Crystal  Symmetry  Functional  ΔH_f [eV/atom]  experiment
ZnSe  Fm-3m  PBEsol  -0.4  ZnSe (zincblende, F-43m): formation enthalpy -163.2 kJ/mol (300 K)
MgLaAgPb2  I-4m2  r2SCAN-L  -0.3  -